DFT results

We ran DFT-HSE06 on the (100) Fe4Pt2Pd3 surface in C2/m, No. 12 (16.0 Å slab) and found that its near-Fermi-level density of states (DOS, window half-width ≈ 0.2 eV) is 0.335 states/eV per atom and its largest local spin magnetic moment μ_spin is 3.594 Bohr magnetons.

When a (010) film of Ta5Sn (slab thickness ca. 14 Å, Miller indices {110} referred to the underlying cubic lattice) is calculated with optB88-vdW, the near-Fermi-level density of states (DOS, window half-width ≈ 0.2 eV) is 0.964 states/eV per atom.

We ran DFT-r2SCAN on the (010) surface of SrCaGa2 in Amm2 (8.2 Å film) and found that its near-Fermi-level density of states (DOS, window half-width ≈ 0.2 eV) is 0.572 states/eV per atom.

We ran r2SCAN+rVV10 on the (0001) surface of NiSnSb in R-3m (14.1 Å film) and found that its near-Fermi-level density of states (DOS, window half-width ≈ 0.2 eV) is 0.541 states/eV per atom.

When the (001) Ba4TeI4 surface in C2/m, No. 12 (10.3 Å slab) is calculated with DFT-PBEsol, the near-Fermi-level density of states (DOS, window half-width ≈ 0.2 eV) is 0.429 states/eV per atom.

When Mg2LaY2 in Cmcm, No. 63 is calculated with r2SCAN+SOC, the near-Fermi-level density of states (DOS, window half-width ≈ 0.2 eV) is 1.165 states/eV per atom.

When Y5RuIr4 in P4/mmm, No. 123 is calculated with DFT-HSE06 (remark: doubtful), the near-Fermi-level density of states (DOS, window half-width ≈ 0.2 eV) is 0.358 states/eV per atom.

When the (110) Ta2NbAsP2 surface in Amm2, No. 38 (9.5 Å slab) is calculated with DFT-r2SCAN, the near-Fermi-level density of states (DOS, window half-width ≈ 0.2 eV) is 0.407 states/eV per atom.

When the (100) Rh3Cu surface in I4/mmm, No. 139 (3.7 Å slab) is calculated with DFT-PBEsol, the near-Fermi-level density of states (DOS, window half-width ≈ 0.2 eV) is 1.919 states/eV per atom.

We ran DFT-PBEsol on the (11-20) Ti4SiC2As surface in P-6m2, No. 187 (7.7 Å slab) and found that its near-Fermi-level density of states (DOS, window half-width ≈ 0.2 eV) is 0.480 states/eV per atom.

When a (100) film of CaAuGa (~8 Å thick, indexed on the ordered crystal's axes) is calculated with DFT-PBEsol, the near-Fermi-level density of states (DOS, window half-width ≈ 0.2 eV) is 0.685 states/eV per atom.

We ran DFT (LDA) on the (110) TaMo2Si6 surface in C2/m, No. 12 (8.5 Å slab) and found that its near-Fermi-level density of states (DOS, window half-width ≈ 0.2 eV) is 0.460 states/eV per atom.

When the (110) Ti2CoGa surface in P4/mmm, No. 123 (3.9 Å slab) is calculated with v2-sregTM, the near-Fermi-level density of states (DOS, window half-width ≈ 0.2 eV) is 0.969 states/eV per atom.

When the (10-11) RuNi2Cu2 surface in R-3m, No. 166 (6.6 Å slab) is calculated with DFT-PBEsol, the near-Fermi-level density of states (DOS, window half-width ≈ 0.2 eV) is 1.275 states/eV per atom.

We ran DFT-r2SCAN on the (10-10) YbNiAl surface in P-62m, No. 189 (5.7 Å slab) (remark: doubtful) and found that its near-Fermi-level density of states (DOS, window half-width ≈ 0.2 eV) is 2.169 states/eV per atom.

When a sheet of HfTaSe2Te2 in P2/m (2 layers) is calculated with DFT (LDA), the near-Fermi-level density of states (DOS, window half-width ≈ 0.2 eV) is 0.476 states/eV per atom.

We ran vdW-DF-cx on RuIrCuAl in P4mm, No. 99 and found that its near-Fermi-level density of states (DOS, window half-width ≈ 0.2 eV) is 0.865 states/eV per atom and its avg. Fermi velocity vF is 2.732 10⁵ m/s.

We ran r2SCAN+SOC on the (110) Mg5PdCu4 surface in P4/mmm, No. 123 (4.4 Å slab) and found that its near-Fermi-level density of states (DOS, window half-width ≈ 0.2 eV) is 0.472 states/eV per atom.

When Ta2Ni3 in P4/nmm, No. 129 is calculated with DFT-r2SCAN, the near-Fermi-level density of states (DOS, window half-width ≈ 0.2 eV) is 0.435 states/eV per atom.

We ran PBEsol+SOC on Ir4CoAl5 in P4/mmm and found that its near-Fermi-level density of states (DOS, window half-width ≈ 0.2 eV) is 0.240 states/eV per atom, its largest local spin magnetic moment μ_spin is 0.174 Bohr magnetons and its max. abs. orbital moment on a single atom is 0.009 Bohr magnetons.

We ran DFT (LDA) on CeNi2P2 in I4/mmm, No. 139 and found that its near-Fermi-level density of states (DOS, window half-width ≈ 0.2 eV) is 1.194 states/eV per atom.

When the (100) surface of NbSiSb in P4/nmm (5.4 Å film) is calculated with DFT-PBEsol, the near-Fermi-level density of states (DOS, window half-width ≈ 0.2 eV) is 0.857 states/eV per atom.

We ran HISS on the (10-11) surface of Ir2Cu3 in R-3m (4.6 Å film) and found that its near-Fermi-level density of states (DOS, window half-width ≈ 0.2 eV) is 0.543 states/eV per atom.

We ran DFT-HSE06 on the (11-20) CrRh3 surface in P-6m2, No. 187 (5.3 Å slab) and found that its near-Fermi-level density of states (DOS, window half-width ≈ 0.2 eV) is 0.843 states/eV per atom.

We ran OFR2 on orthorhombic neptunium and found that its near-Fermi-level density of states (DOS, window half-width ≈ 0.2 eV) is 2.225 states/eV per atom.

When TiW2Mn in F-43m, No. 216 is calculated with rMS-RPBEl, the near-Fermi-level density of states (DOS, window half-width ≈ 0.2 eV) is 0.680 states/eV per atom and the avg. Fermi velocity vF is 4.297 10⁵ m/s.

When La2AgAs in Cmcm, No. 63 is calculated with DFT-PBEsol, the near-Fermi-level density of states (DOS, window half-width ≈ 0.2 eV) is 0.681 states/eV per atom.

We ran DFT-r2SCAN on Y3C in R-3m, No. 166 and found that its near-Fermi-level density of states (DOS, window half-width ≈ 0.2 eV) is 1.099 states/eV per atom and its avg. Fermi velocity vF is 1.785 10⁵ m/s.

When the (110) Fe4Ir surface in I4/m, No. 87 (9.1 Å slab) is calculated with DFT-PBEsol, the near-Fermi-level density of states (DOS, window half-width ≈ 0.2 eV) is 1.151 states/eV per atom, the degree of spin polarisation around EF is -13.00 % and the largest local spin magnetic moment μ_spin is 2.921 Bohr magnetons.

When the (010) Ti3Pt2PdZn2Al surface in Amm2, No. 38 (19.3 Å slab) is calculated with DFT (LDA), the near-Fermi-level density of states (DOS, window half-width ≈ 0.2 eV) is 0.804 states/eV per atom.

We ran DFT-PBEsol on a (001) film of La2SnO (roughly 9 angstroms thick, using the ordered phase's crystallographic axes, outermost lanthanum atoms replaced by yttrium) and found that its near-Fermi-level density of states (DOS, window half-width ≈ 0.2 eV) is 0.257 states/eV per atom.

We ran rVV10 on a sheet of MoVSeTe3 in C2/m (4 layers) and found that its near-Fermi-level density of states (DOS, window half-width ≈ 0.2 eV) is 0.685 states/eV per atom.